Computed values

Crystal & Symmetry & Functional & Remark & ω_max(Γ) [cm-1] \\
\hline
Ir2CuTa & Fm-3m, #225 & r²SCAN & without LO-TO splitting & 195 \\
YAlC & Cmcm, #63 & GGA-PBEsol & without LO-TO splitting & 608 \\